First-principles data

Q: What does AM05+SOC give for CsCl-type YSb (Pm-3m)?
A: The electronic density of states near the Fermi level (within about 0.2 eV) is 0.883 states/eV per atom.

Task: estimate the PBEsol result for Pt2Al (P6_3/mmc, hexagonal).
Answer: electronic density of states near the Fermi level (within about 0.2 eV) 0.341 states/eV per atom, isotropic shear modulus μ (Hill approximation) 51.68 GPa, isotropic Young's modulus in the Voigt–Reuss–Hill (VRH) scheme 144.1 GPa, second-order elastic constant C11 319.7 GPa, second-order elastic constant C12 248.2 GPa and second-order elastic constant C13 141.3 GPa